WC gives the (11-20) surface plane of rhombohedral In$_2$TeSe (space group No. 166) (d$_{slab}$ = 8.5 Å) an electronic DOS in a window of about ±0.2 eV centered on the Fermi energy of 0.189 states/eV per atom.
DFT-PBEsol gives tetragonal intermetallic ScTiNi$_6$ (space group No. 123) an electronic DOS in a window of about ±0.4 eV centered on the Fermi energy of 0.802 states/eV per atom.
hybrid DFT (HSE06) gives Sc2InN (space group P63/mmc) a theoretical energy band gap of 0.00 eV.
PET-OMAD-S (machine-learned potential) predicts that tetragonal MgAg$_2$SiTe$_4$ (space group No. 121) has a bulk modulus K of 44 GPa.
HSE12s gives a sheet of monoclinic SnPt$_3$S$_8$ (tin platinum sulfide) (space group No. 10) (1-layer slab) an IP of 6.90 eV.
DFT-PBEsol gives the (11-20) surface of Ba4SSe3 (space group R-3m) (11.5 Å film) a conduction band minimum below the vacuum level of 2.31 eV.
vdW-DF gives Fe4CoPtNi2 (space group Pmm2) an electronic DOS in a window of about ±0.4 eV centered on the Fermi energy of 0.905 states/eV per atom, a DOS spin polarization near E$_F$ of -52.43 % and a maximum spin magnetic moment on a single atom of 2.775 μB.
hybrid DFT (HSE06) predicts that the (110) surface of Ba2AuP (space group Fm-3m) (16.5 Å film) has an average nearest-neighbor distance of 3.332 Å, a film thickness measured between the outermost atomic centers of 14.14 Å and a minimum distance between any two atoms of 3.244 Å.
r2SCAN+SOC predicts that the (10-10) surface of ScPd6Sn2 (space group P-62m) (12.9 Å film) (remark: doubtful: it includes the strain energy of another functional's geometry) has a surface formation energy of 1.22 J m⁻².
DFT (r2SCAN) gives the (001) surface plane of cubic intermetallic V$_2$Al$_3$ (space group No. 213) (d$_{slab}$ = 10.0 Å) an average nearest-neighbor distance of 2.547 Å, a film thickness measured between the outermost atomic centers of 9.160 Å and a minimum distance between any two atoms of 2.309 Å.
HISS+SOC gives the (010) surface of AgSbSe (space group Pnma) (4.3 Å film) (remark: doubtful: it includes the strain energy of another functional's geometry) a surface formation energy of 0.33 J m⁻².
N12 predicts that the (11-20) surface plane of rhombohedral MgCdSTe (space group No. 160) (d$_{slab}$ = 6.5 Å) has a conduction band minimum below the vacuum level of 3.33 eV.